Calculated properties

When the (110) surface of TiAu2Al [P4/mmm] (8.6 Å film) is calculated with DFT (PBEsol), the calculated band gap E_g is 0.0 eV.
We ran hybrid DFT (HSE06) on the (010) surface of VAu [P21/m] (4.1 Å film) and found that its calculated band gap E_g is 0.0 eV.
We ran GW (G0W0 from PBE) on CsRbGeCl3Br [Amm2] and found that its calculated band gap E_g is 2.7 eV.
When the (110) surface of Ba4Mg5Y [P4/mmm] (8.7 Å film) is calculated with hybrid DFT (HSE06), the calculated band gap E_g is 0.0 eV.